1. GaN (11-20) surface, otherwise clean, reaction CH3* → CH2* + H* (decomposition of an adsorbed fragment; the group's H moves to a surface N atom that is three or more bonds from its site, and its C atom bonds to a surface Ga atom that is two bonds from its site) at two bonded surface atoms (Ga-CH3 and N-H), 1.14 nm² slab cell: r2SCAN+rVV10 (remark: not checked against measurements) energy of reaction 1.58 eV, best-site reaction energy to the product, among the sites sampled 0.45 eV
2. AlH3Cl* → AlH2Cl* + H* on the Al-terminated θ-CuAl2(001) surface: optB88-vdW//rev-vdW-DF2 (remark: this method puts whole depositions too far uphill) surface reaction energy ΔE, each adsorbate in its own cell 0.24 eV
3. reaction AlH2(acac)* → AlH(acac)* + H* on Al/Ir-terminated IrAl(110), acac: acetylacetonate: r2SCAN+rVV10//rev-vdW-DF2 (remark: this method puts whole depositions too far uphill; a bond is so stretched that an adsorbate may be little more than its pieces) surface reaction energy ΔE, each adsorbate in its own cell -0.13 eV
4. Si28B24N54C8H10 model of amorphous SiBCN with 8 at.% hydrogen, reaction Si-C + H2 → Si-H + H-C of one molecule with one Si-C bond, attack on Si bonded to 3 N and 1 C, cleaving one typical 1.9 Å bond to C that carries 2 B and 2 Si, at 99°, 107° and 119° to that bond: r2SCAN+rVV10 (remark: this method missed its lab check on reaction energies; the glass is a bond-switching model; this glass's gap and easiest reactions may be those of defects) energy of the product minus that of the free molecule plus the empty glass 0.66 eV
5. Rh(CH2CHCH2)2(a) → Rh(CH2CHCH2)(a) + CH2CHCH2(a) on the rhodium (111) surface: optB88-vdW//rev-vdW-DF2 (remark: this method puts whole depositions too far uphill) surface reaction energy ΔE, each adsorbate in its own cell -0.18 eV
6. loss of one Cl atom from adsorbed ZnCl2 to the Cu(111) surface, leaving ZnCl* and Cl*: RPBE//rev-vdW-DF2 (remark: this method puts whole depositions too far uphill) surface reaction energy ΔE, each adsorbate in its own cell -0.49 eV
7. bimolecular surface step from Al(N(CH3)2)3* + RuF5* to Al(N(CH3)2)3F* + RuF4* on RuAl(100) terminated by Al atoms: RPBE//rev-vdW-DF2 (remark: this method puts whole depositions too far uphill) surface reaction energy ΔE, each adsorbate in its own cell -1.75 eV
8. loss of one H atom from adsorbed CH3N(C)CH2CNCH2 to the Ni(111) surface, leaving CH3N(C)CH2CNCH* and H*: RPBE//rev-vdW-DF2 (remark: not checked against measurements) surface reaction energy ΔE, each adsorbate in its own cell -0.01 eV
9. Al(CH2CHCH2)Cl2* dissociation to Al(CH2CHCH2)Cl* + Cl* on the CoAl(110) surface exposing both Al and Co: r2SCAN+rVV10//rev-vdW-DF2 (remark: this method puts whole depositions too far uphill; the slab's lower magnetic state isn't used) surface reaction energy ΔE, each adsorbate in its own cell -0.38 eV
10. dissociation of SiCl3OCH(CH2N(CH3)2)(CH3)* into dmap* and SiCl3* on the Ni-terminated δ-Ni2Si(100) surface (axes b < a < c), dmap: 1-dimethylamino-2-propoxide: r2SCAN+rVV10//rev-vdW-DF2 (remark: not checked against measurements) surface reaction energy ΔE, each adsorbate in its own cell -0.88 eV
11. Ti(NH2)I3* dissociation to Ti(NH)I3* + H* on the TiN(100) surface exposing both N and Ti: optB88-vdW//rev-vdW-DF2 (remark: this method puts whole depositions too far uphill) surface reaction energy ΔE, each adsorbate in its own cell 0.63 eV
12. reaction Mo((CH3)3CN)2Cl* → Mo((CH3)3CN)Cl* + (CH3)3CN* on Mo(110): r2SCAN+rVV10//rev-vdW-DF2 (remark: this method puts whole depositions too far uphill) surface reaction energy ΔE, each adsorbate in its own cell -1.22 eV